DFT results

β-quartz SiO$_2$, under biaxial strain of +3% in the (0001) plane by BKS (force field) → total energy per atom referenced to zero strain 11.84 meV per atom, average in-plane normal stress (+ tensile, − compressive) 4.574 GPa
MgCd2ZnTe4 [Cm], -1% uniaxial strain along [001] by MACE-MPA-0+D3(BJ) (machine-learned potential) → total energy per atom referenced to zero strain 0.379 meV per atom, uniaxial normal stress (compression negative) -0.367 GPa
BiGaO$_3$ [R3c, No. 161], under biaxial strain of -0.75% in the (0001) plane by PET-OMAD-S (machine-learned potential) → total energy per atom referenced to zero strain 1.475 meV per atom, average in-plane normal stress (+ tensile, − compressive) -2.595 GPa
ordered Sn$_{0.5}$Si$_{0.5}$O$_2$ [Cmmm, No. 65], -0.5% uniaxial strain parallel to [100] by PBE → total energy per atom referenced to zero strain 0.362 meV per atom, uniaxial normal stress (compression negative) -1.906 GPa